Simulation summary

Ba2SrO3 in P-3m1
functional: DFT-PBEsol
harmonic mean of the directional hole effective masses: 1.487 m0
Voigt–Reuss–Hill shear modulus: 42.91 GPa
isotropic Young's modulus in the Voigt–Reuss–Hill (VRH) scheme: 109.6 GPa
elastic stiffness constant C11: 135.4 GPa
elastic stiffness constant C12: 52.28 GPa